Simulation summary

With r²SCAN, we obtain for a neutral missing Se atom in orthorhombic Y₃As₂Se in Immm, No. 71 (Se-rich growth conditions) a formation energy of 4.8 eV.
Calculations on a neutral missing O atom in tetragonal NbO(AsO₄) in P4/n, No. 85 (O-rich growth conditions) with r²SCAN0 yield a formation energy of 2.7 eV.
With r²SCAN, we obtain for a neutral missing Y atom in orthorhombic Y₃Ni₂RhSb₃ in Pnma, No. 62 (Y-rich growth conditions) a formation energy of 3.0 eV.
Calculations on a neutral Tl vacancy in TlGdW2O8 in I-4 (Tl-rich) with r²SCAN yield a formation energy of 1.7 eV.
Calculations on a neutral missing Cd atom in monoclinic Cd₅ZnO₆ in C2/m, No. 12 (Cd-rich growth conditions) with r²SCAN yield a formation energy of 4.0 eV.
Calculations on a neutral missing In atom in tetragonal HgCd₃In₈Se₁₆ in P-42m, No. 111 (In-rich growth conditions) with r²SCAN+rVV10 yield a formation energy of 3.6 eV.
Calculations on a neutral missing Te atom in trigonal Li₂Ba₂AgAsTe₂ in P-3m1, No. 164 (Te-rich growth conditions) with r²SCAN+rVV10 yield a formation energy of 4.5 eV.
With r²SCAN, we obtain for a neutral missing O atom in monoclinic SrLa₄Al₆O₁₆ in Pm, No. 6 (O-rich growth conditions) a formation energy of 6.5 eV.
Calculations on a neutral missing Te atom in rhombohedral Ca₃MgCdSb₂Te₂ in R3m, No. 160 (Te-rich growth conditions) with r²SCAN+rVV10 yield a formation energy of 4.6 eV.
Calculations on a neutral N vacancy in Li8Hf3TiN8 in Pm (N-rich) with r²SCAN yield a formation energy of 4.0 eV.
Calculations on a neutral missing Se atom in orthorhombic germanium selenide in Pmn2₁, No. 31 (Se-rich growth conditions) with r²SCAN+D4 yield a formation energy of 2.3 eV.
Calculations on a neutral missing Te atom in monoclinic K₅LaBi₄Te₁₀ in C2/m, No. 12 (Te-rich growth conditions) with r²SCAN+rVV10 yield a formation energy of 2.4 eV.